DFT results

Cu monomer on Ta(110) with a quarter of the first-layer atoms replaced by Mg by r²SCAN+rVV10 (remark: not checked against measurements; the added element's arrangement is assumed) → hopping diffusion barrier in the easiest direction 0.778 eV
reaction Al(acac)(CH3)* → Al(acac)* + CH3* on Mo(110), acac: acetylacetonate by harmonic transition-state theory on RPBE//rev-vdW-DF2 → log10 of the forward rate constant in s⁻¹ (200 °C) -1.6, log10 of the forward rate constant in s⁻¹ (300 °C) 0.8, log10 of the forward rate constant in s⁻¹ (400 °C) 2.5, log10 of the backward rate constant in s⁻¹ (300 °C, per site at unit coverages) 5.2
amorphous 1:3:6 indium-gallium-zinc oxide, O atom (bonded to 2 Ga and 1 Zn at 1.82 to 2.06 Å), defect-free quenched configuration #3 by HSE06 on r²SCAN geometries (remark: such values missed their lab check; a learned potential made the glass) → quadrupole coupling C_Q of ¹⁷O 4.75 MHz
InGaZnO₄ with an amorphous structure, O atom (neighbours Ga at 1.80 Å (which has 4 O), Ga at 1.92 Å (5 O), In at 2.05 Å (6 O); 3.41 Å from the defect) at an O vacancy (charge +2; the missing O was bonded to 2 Ga and 1 Zn; nearest metals Ga at 2.3 Å, Zn at 2.6 Å, Ga at 3.0 Å, Ga at 3.4 Å and Zn at 3.4 Å) by HSE06 ΔSCF on r²SCAN geometries (remark: not checked against measurements; a learned potential made the glass; without the cell's charged background, about 0.2 eV higher per unit of positive charge) → core-level O 1s binding-energy shift (relative to its element's mean in the defect-free film) -0.39 eV
polar orthorhombic HfO₂ (Pca2₁), point defect Niᵢ by HSE06 (remark: a lower state may be missing; less sure for a partly filled d or f shell; a charge may not be stable; the carriers may be the host's own; the host's gap may be too narrow; this method missed its lab check) → transition level above valence band (+4/+3) 0.28 eV, transition level below conduction band (+4/+3) 5.79 eV
amorphous 2:1:1 indium-gallium-zinc oxide, O atom (of a hydroxyl; neighbours Ga at 1.87 Å (which has 4 O), Ga at 1.94 Å (6 O); H at 1.007 Å; 1.01 Å from the defect) at interstitial H (charge +1; as a hydroxyl; nearest metals Ga at 2.3 Å, In at 2.4 Å, Ga at 2.5 Å, Ga at 2.8 Å and In at 3.0 Å), broadened by 1 eV, energy scale aligned to the experimental peak of ZnO by r²SCAN with half a core hole (remark: not checked against measurements; a learned potential made the glass) → peak cross-section of the O K-edge absorption (the only peak) 1.44 Mb
the reaction SiCH3* → CH3* + Si* on Si-terminated TiSi(210) (axes b < c < a) by optB88-vdW//rev-vdW-DF2 (remark: not checked against measurements) → reaction energy (each species adsorbed separately) 0.32 eV
the gas-phase reaction PH2(NEtMe) → PH3 + MeN=CHMe by CCSD(T)//PBE0-D3(BJ) (remark: not checked against measurements) → activation enthalpy at 298 K (one step) 334.8 kJ/mol
Y adatom on a freestanding 2H-MoS₂ monolayer by dielectric-dependent range-separated hybrid r²SCAN (remark: the same atoms are lower as another defect; such values missed their lab check) → transition level above valence band (+1/0) 1.74 eV, transition level below conduction band (+1/0) 1.01 eV, transition level relative to the vacuum level (+1/0) -4.92 eV, transition level above valence band (0/-1) 2.59 eV, transition level below conduction band (0/-1) 0.17 eV, transition level relative to the vacuum level (0/-1) -4.07 eV
a-SiO₂ with an OH site density of 4.1 sites/nm², reaction O-H* + HfCpCl3 → O-HfCl3* + CpH (HfCpCl3 = trichloro(cyclopentadienyl)hafnium) at a full inhibitor layer of bis(dimethylamino)dimethylsilane (bound by SiMe2(NMe2)2 + H* → SiC4H12N* + C2H7N; 2.1 per nm²), less one molecule per cell,, 1.45 nm² supercell by r²SCAN+rVV10 (remark: one patch of a glass that a learned potential made; the reference layer relaxed to a lower form; the slab has a lower form) → reacting H-C distance at the transition state 1.34 Å, reacting Hf-O distance at the transition state 2.16 Å, reacting O-H distance at the transition state 1.32 Å, reacting Hf-C distance at the transition state (shortest of 5) 2.49 Å, reacting Hf-C distance at the transition state (longest of 5) 3.35 Å
gaseous NiCl(NH2), name: amidochloronickel by binary-encounter-Bethe (BEB) theory on Hartree-Fock orbitals with an ωB97M-V threshold (remark: not checked against measurements; its ionization threshold is unsure; Hartree-Fock's electronic state may differ from DFT's) → total electron-impact ionization cross section at 70 eV 8.53 Å², total electron-impact ionization cross section at 100 eV 8.43 Å², total electron-impact ionization cross section at 200 eV 7.01 Å², total electron-impact ionization cross section at 500 eV 4.39 Å², total electron-impact ionization cross section at 1000 eV 2.76 Å²
In in place of one Rh atom 4.3 Å below the Al/Rh-terminated RhAl(110) surface by RPBE on rescaled rev-vdW-DF2 geometries (remark: the same calculation in rev-vdW-DF2 missed its lab check on pure metals) → substitution energy (In taken from gaseous InH3 minus 3/2 H2, Rh returned to solid Rh) 2.24 eV
amorphous 10:1:1 indium-gallium-zinc oxide, O atom (bonded to 2 In, 1 Ga and 1 Zn; 3.81 Å from the defect) at interstitial H (charge -1; as a hydroxyl; nearest metals Zn at 2.5 Å, In at 2.6 Å, In at 2.7 Å, In at 3.4 Å and In at 3.6 Å) by r2SCAN (remark: such values missed their lab check; a learned potential made the glass; it may ionize in a larger cell; metals trap two of the electrons, and in HSE06 such forms are almost never as stable as charge +1; includes a lasting rearrangement of the glass) → quadrupole coupling C_Q of ¹⁷O 2.65 MHz, field-gradient asymmetry η 0.41
hydroxylated m-ZrO₂(1̄11), bridging OH coverage 4.5 nm⁻², reaction [C4H8O]H* + MoO2Cl2 → [C4H8O]MoO2Cl* + HCl at a full inhibitor layer of butanal (bound by butanal + H* → C4H9O*; 3.0 per nm²), 1.33 nm² supercell by ωB97M-V//r²SCAN+rVV10 (remark: not checked against measurements) → transition-state energy (relative to the separated reactants) -1.07 eV, activation barrier (from the adsorbed state) 0.35 eV, reaction energy (from the separated reactants to the adsorbed products) -1.69 eV, reaction energy (from the separated reactants to the separated products) -1.39 eV
the (101) surface of polar orthorhombic (Pca21) Hf0.5Zr0.5O2, polar axis c, bare, lowest termination found, mean of both sides, with O²⁻ added on the polarization's positive face and O²⁻ taken off on its negative one by r²SCAN+rVV10 (remark: not checked against measurements) → surface energy 2.07 J/m²
polar orthorhombic (Pca21) Hf0.5Zr0.5O2 with Lu on 3.12% of the cation sites and Ta on 3.12% of the cation sites, stress-free, one quasi-random Hf15Zr15LuTaO64 cell by HSE06 (remark: not checked against measurements) → lattice constant a 5.259 Å, lattice constant b 5.047 Å, lattice constant c 5.075 Å
polar orthorhombic (Pca21) Hf0.5Zr0.5O2 with Si on 6.25% of the cation sites, stress-free, one quasi-random Hf15Zr15Si2O64 cell by HSE06 on r²SCAN+rVV10 geometries (remark: not checked against measurements) → calculated band gap (counting any defect levels) 5.63 eV
stack of HfO₂ (monoclinic, (010) orientation) between TiN(001) electrodes with its oxygen content raised by 7.5 atoms/nm², mean line of the regular O atoms 3 to 5.5 Å from the metal in the monoclinic HfO2(010) in a stack by LAK ΔSCF on r²SCAN geometries (remark: one small model of the interface; the oxide's binding energies are probably too high) → core-level O 1s binding energy (from the Fermi level, calibrated to one measured line) 530.63 eV
H loss from BHN(C(CH₃)(NCH₃))(CH₃)* to give BN(C(CH₃)(NCH₃))(CH₃)* + H* on the Rh(111) facet by harmonic transition-state theory on optB88-vdW//rev-vdW-DF2 (remark: the same calculation in rev-vdW-DF2 missed its lab check on barriers) → log10 of the forward rate constant in s⁻¹ (200 °C) 12.8, log10 of the forward rate constant in s⁻¹ (300 °C) 13.0, log10 of the forward rate constant in s⁻¹ (400 °C) 13.1, log10 of the backward rate constant in s⁻¹ (300 °C, per site at unit coverages) 7.3
Cl/Si(001)-(2×1), reaction SiH3(g) + Cl* → SiH3Cl(g) (abstraction by a radical) at a surface Si atom, 2.36 nm² surface cell by HSE06-D3(BJ)//r²SCAN+rVV10 with a CCSD(T) cluster correction (remark: r2SCAN+rVV10 missed its lab check on barriers; a barrierless path may exist) → activation barrier (from the adsorbed state) 0.29 eV, transition-state energy (relative to the separated reactants) 0.14 eV, reverse barrier (from the adsorbed products) 0.97 eV, overall barrier (largest rise from any state to a later one, desorption included) 0.29 eV
amorphous 1:1:2 indium-gallium-zinc oxide, metal with the most spin at an O vacancy (charge +1) by r2SCAN (remark: not checked against measurements; a learned potential made the glass; this method's Ga and In couplings were 30 to 70% too small in two measured radicals; the isotropic part lacks core polarization; such forms are almost never the stable ones; some sites may ionize in a larger cell) → isotropic ¹¹⁵In hyperfine coupling (mean over 15 sites where that is In) 3074 MHz, isotropic ¹¹⁵In hyperfine coupling (lowest of 15 sites where that is In) 1260 MHz, isotropic ¹¹⁵In hyperfine coupling (highest of 15 sites where that is In) 5084 MHz, scatter (1σ) of the isotropic ¹¹⁵In hyperfine coupling (over 15 sites where that is In) 1194 MHz, isotropic ¹¹⁵In hyperfine coupling (mean over the 9 sites where it's bonded to 4 O) 3195 MHz, isotropic ¹¹⁵In hyperfine coupling (mean over the 3 sites where it's bonded to 5 O) 1748 MHz
Mo((CH3)3CN) adsorbed on Mo/Si-terminated tetragonal MoSi2(110) by optB88-vdW//rev-vdW-DF2 (remark: the same calculation in rev-vdW-DF2 missed its lab check) → formation energy (against Mo(s), CH4(g), NH3(g) and H2(g)) 3.14 eV
hydroxylated alpha-phase Al₂O₃ (0001) with 15.3 × 10¹⁴ bridging OH groups per cm², surface O atom (bonded to H and 2 Al, and to Hf of the adsorbate; donating an H bond to O; level with the adsorbate-free surface's top heavy atom; one of 2 alike) beside the adsorbed product of the step O-H* + Hf(MeCp)2Me(OMe) → O-Hf(MeCp)2(OMe)* + CH4, θ = 0.73 nm⁻² by r²SCAN+rVV10 (remark: the product may have lower forms) → bond length O-H 0.98 Å, shortest bond length O-Al 1.85 Å, longest bond length O-Al 2.00 Å, bond length O-Hf (to the adsorbate) 2.32 Å, hydrogen-bond length from H to its acceptor (donated to O) 1.92 Å
β-N₄Si₃ (P6₃/m), point defect Cᵢ, charge -1, spin 1/2, about Cs symmetry, nucleus: Si with 4 N at 1.73 to 1.74 Å, 4.8 Å from the atom with the most spin, mean of 2 alike by PBEsol on HSE06 geometries (remark: the isotropic part lacks core polarization) → isotropic ²⁹Si hyperfine coupling a -3.57 MHz, axial ²⁹Si hyperfine coupling b (A∥ = a + 2b) -0.29 MHz